Within DFT-PBEsol, the (110) surface of Mn5Fe2 (C2/c) (7.9 Å film) (remark: doubtful) is found to have an average nearest-neighbour interatomic distance of 2.343 angstrom, a film thickness (nucleus to nucleus) of 7.574 angstrom and a shortest interatomic distance of 2.269 angstrom. Within DFT-PBEsol, the point defect V_{Mn} (q = 0) (site 1 of 3) in monoclinic Mn4CrO8 (C2/m) (pure-element reservoirs, 26-atom supercell) (remark: not the ground state) is found to have a ΔEf of 1.56 eV. Within DFT (r2SCAN), InGa3P3As (R3m) is found to have a lattice parameter along the a axis of 3.962 angstrom and a unit-cell edge length c of 39.16 angstrom. Within r²SCAN+SOC, β-ditantalum nitride is found to have an electronic density of states near the Fermi level (within about 0.4 eV) of 0.344 states/eV per atom. monoclinic CdHgZn2Te2Se2 (Pm) was studied in GAM, where its incompressibility equals 34 GPa. Within DFT-PBEsol, the point defect Ca_{Al} (q = 0) (site 1 of 5) in tetragonal Ca2AgAl7 (P4mm) (pure-element reservoirs, 40-atom supercell) is found to have a ΔEf of 1.90 eV. I substituting for Te (site 1 of 2) in SnTe2 (P63mc) (1 in 16) was studied in rVV10 (remark: doubtful: it relaxed to a cell whose proportions differ from the given one's by over 8%), where its energy of substitution equals -0.91 eV. SrAl2Te4 (P4/nbm) was studied in DFT-PBEsol (remark: without LO-TO splitting), where its maximum zone-center phonon frequency (no LO-TO splitting) equals 362 cm-1. The point defect Zn_{Si} in tetragonal NaAlSi (P4/nmm) (1 out of 8) was studied in DFT (r2SCAN), where its electronic density of states near the Fermi level (within about 0.4 eV) equals 0.217 states/eV per atom. Within DFT (LDA), the point defect Cu_{Zn} in orthorhombic BeZnI4 (I222) (1 out of 8) is found to have a calculated maximum gap around the Fermi energy of 2.775 eV and a calculated energy of the lowest unoccupied state relative to the highest occupied state of 0.194 eV. Within DFT (r2SCAN), a (001) film of CaGaAl2 (about 11 Å thick (on the ordered crystal's own axes)) is found to have a calculated electronic band gap of 0.00 eV. The point defect V_{O} (q = 0) (site 2 of 3) in monoclinic AgGeAsO5 (C2/c) (pure-element reservoirs, 32-atom supercell) was studied in r²SCAN+rVV10, where its ΔEf equals 2.21 eV. Within optB88-vdW, Cl substituting for Br (next to 2 K, 3 Rb and 1 Tl) in Rb2KTlBr4 (P2/m) (1 in 16) (remark: doubtful: it includes the strain energy of another functional's geometry) is found to have an energy of substitution of -0.27 eV. The point defect Zr_{Sc} in tetragonal ScPdIn5 (P4/mmm) (1 out of 4) was studied in DFT (r2SCAN), where its energy of substitution equals 0.54 eV. The point defect V_{N} (q = 0) (site 4 of 6) in trigonal ScGa4AlN6 (P3m1) (pure-element reservoirs, 36-atom supercell) was studied in DFT (LDA) (remark: doubtful: it includes the strain energy of another functional's geometry), where its ΔEf equals 4.02 eV. Within PET-OMat-S (machine-learned potential), tetragonal Sc5RhAu4 (P4/mmm) is found to have a shear modulus (VRH average) of 34.32 GPa, an aggregate Young's modulus Y (VRH) of 93.20 GPa, an elastic stiffness constant C11 of 136.3 GPa, an elastic stiffness constant C12 of 94.57 GPa, an elastic stiffness constant C13 of 95.79 GPa and an elastic stiffness constant C33 of 137.7 GPa.